DFT results

Ni substituting for Si at the (112)[1-10] symmetric tilt grain boundary in C11b MoSi2, substituting on the most open Si site, one solute atom per 0.82 nm² by r2SCAN (remark: not checked against measurements) → E_seg vs. substitutional solute in bulk MoSi₂ (E_seg < 0: segregation favored) -0.47 eV